First-principles data

GGA-PBEsol run on lautite (CuAsS), (100) slab, 5.6 Å thick film finished: surface formation energy = 0.5 J/m2